Computed values

Within DFT-r2SCAN, WCoSi (Pnma) is found to have a D$_{calc}$ of 12.14 g/cc, an E$_{coh}$ of 6.09 eV atom⁻¹ and a total density of states (TDOS) at E$_{F}$ of 0.47 per eV per atom.
Cs2BaW2O8 (R-3m) was studied in DFT-HSE06, where its computed electronic band gap equals 6.5 eV.